Simulation summary

With DFT (PBE), we obtain for HfTm₂O₄Br₂ (Ccce) a formation energy of -3.07 eV/atom. With DFT (r2SCAN), we obtain for sodium platinum tin silicide (Na₂Pt₂SnSi) (P2₁) a formation energy of -0.47 eV/atom. Calculations on the Nb-Ru-Pd-Sn compound Nb₂RuPdSn₂ (I4̄2d) with DFT (PBE) yield a formation energy of -0.30 eV/atom. With r2SCAN+rVV10, we obtain for calcium iridium oxide (Ca₅Ir₃O₁₂) (P6̄2m) a formation energy of -2.21 eV/atom. With r2SCAN+rVV10, we obtain for KH₂AsO₄ (potassium arsenate monobasic) (Cc) a formation energy of -1.50 eV/atom. As measured, KH2AsO4 (I-42d) has a formation enthalpy of -271.5 kcal/mol (298 K). Calculations on yttrium cobalt silicide (YCo₉Si₄) (I4/mcm) with DFT (r2SCAN) yield a formation energy of -0.40 eV/atom. With DFT (PBE), we obtain for TbPt2Zn (Fm-3m) a formation energy of -0.81 eV/atom. With r2SCAN+rVV10, we obtain for lithium barium tungsten nitride (LiBa₄W₂N₇) (P2/c) a formation energy of -1.14 eV/atom. With DFT (r2SCAN), we obtain for AgSO₄ (silver(II) sulphate) (C2/c) a formation energy of -1.01 eV/atom. With DFT (r2SCAN), we obtain for the Mg-Au-Sn compound Mg₅Au₆Sn₉ (R3m) a formation energy of -0.34 eV/atom. Calculations on LaSCl (lanthanum sulfochloride) (Pnma) with DFT (PBE) yield a formation energy of -2.27 eV/atom. Calculations on rubidium osmium molybdenum oxide (Rb₂Os₂Mo₆O₂₇) (P1̄) with r2SCAN+U yield a formation energy of -1.75 eV/atom. With r2SCANh, we obtain for Li₅SbS (P4/mmm) a formation energy of -1.04 eV/atom. Calculations on BeHBO₃ (Cc) with DFT (r2SCAN) yield a formation energy of -2.35 eV/atom. With r2SCAN+rVV10, we obtain for SrHgSi (P63/mmc) a formation energy of -0.51 eV/atom. Calculations on Tl2BaHgF6 (R-3) with DFT (PBEsol) yield a formation energy of -2.21 eV/atom.